zirconium titanium nitride Zr3TiN in R-3m, O_N, 1 in 7; DFT-LDA (remark: doubtful: it includes the strain energy of another functional's geometry); substitution energy E_sub -1.93 eV